Computed values

YHOSe (P2_1/m, No. 11), -3% biaxial strain in the (001) plane; DFT (PBEsol); calculated bandgap 1.83 eV